Simulation summary

Compound, Symmetry, Case, Theory, Remark, Result, measured
NbMoCr2Al2C2, No. 156, "neutral Mo-site vacancy (VMo), 32-atom cell", r²SCAN, "doubtful: the average over energy may be far from the value at the Fermi level itself, and can even change the other way", density of states within about 0.4 eV of the Fermi energy 0.533 states/eV per atom, -
Hf2ZrC3, P-3m1, -, GGA-PBEsol, -, density of states within about 0.4 eV of the Fermi energy 0.147 states/eV per atom, -
(10-10) Re2C surface, No. 194, 9.9 Å film, r²SCAN, -, workfunction 5.05 eV, -
AuSn, -, "slab cut parallel to the (10-10) plane, about 8 Å thick, with Ag for the outermost Sn", GGA-PBEsol, -, theoretical bandgap 0.00 eV, -
reidite (ZrSiO4), I41/a, "(001) surface, 10.5 Å film", GGA-PBEsol, -, ionisation energy 7.42 eV, -
CoNiSi4, No. 2, "neutral Si self-interstitial (Si_i), 36-atom cell, from the pure elements", GGA-PBE, doubtful: it includes the strain energy of another functional's geometry, formation energy E_f 4.20 eV, -
InGaAl2O6, R3, -, GGA-PBEsol, -, average volume per atom 9.7 Å³ per atom, -
PbCdI4, No. 10, "isolated sheet, 2 layers", PBE+D3(BJ), -, energy of cleavage 0.21 J m⁻², -
Li3Ga2AlS3O3, No. 1, -, GGA-PBEsol, doubtful: the cell and its end members may not have kept one structure, mixing energy relative to Li3Ga2AlO6 and Li3Ga2AlS6 in the C2/m structure 85.41 meV/atom, -
Se3S5, No. 8, -, PBE+D3(BJ), -, density of states within about 0.4 eV of the Fermi energy 0.443 states/eV per atom, -
(11-20) Mg4S3Te surface, No. 156, 4.2 Å film, GGA-PBEsol, -, theoretical minimum direct band gap 2.607 eV, -
PtNi2, -, "slab cut parallel to the (001) plane, about 12 Å thick ({110} on the underlying cubic axes)", GGA-PBEsol, -, workfunction 4.66 eV, -
TaMoS2Te2, No. 187, "neutral Te-site vacancy (VTe), 24-atom cell, from the pure elements", LDA, doubtful: it includes the strain energy of another functional's geometry, formation energy E_f 0.91 eV, -
(001) Sc2AlN3 surface, No. 139, 13.0 Å film, LDA, -, ionisation energy 3.46 eV, -
Li2CdMn3O8, No. 166, "substitutional Mg impurity at the Li site (MgLi), 1 in 4", GGA-PBE, -, cell spin magnetic moment 17 μ_B; largest atomic spin magnetic moment 2.344 μ_B, -
AlInN2, No. 115, -, AM05, -, Debye temperature from elastic wave velocities 538.4 K, -
scandium aluminate, No. 12, -, GGA-PBE, doubtful: it includes the strain energy of another functional's geometry, formation energy per atom -3.26 eV per atom, -
Hf2PSeSCl, -, isolated sheet, HSE, doubtful, conduction band minimum below the vacuum level 4.91 eV, -
VCo2Sn, Fm-3m, -, PW91, -, magnetic moment 0.74 μB/atom, saturation moment per atom = 0.302 μB (L2_1 Heusler)
BiAsSeTe2, No. 160, "isolated sheet, 2 layers", r2SCAN+D4, doubtful, ionisation energy 5.16 eV, -
alumina, No. 148, "substitutional Sn impurity at the Al site (SnAl) (site 1 of 3), 1 in 16", LDA, -, theoretical width of the largest electronic gap close to EF 4.064 eV; theoretical HOMO-LUMO gap 0.000 eV, "undoped Al2O3 (α (sapphire), R-3c): band gap = 8.8 eV"
BiSbSe3, -, isolated sheet, HSE, -, theoretical bandgap 1.13 eV, -
SnGe, F-43m, -, r2SCAN+rVV10, doubtful, density of states within about 0.2 eV of the Fermi energy 0.025 states/eV per atom, -
WNiSi, No. 38, "substitutional Au impurity at the Ni site (AuNi) (next to 6 Si), 25% Au", LDA, -, density of states within about 0.4 eV of the Fermi energy 0.618 states/eV per atom, -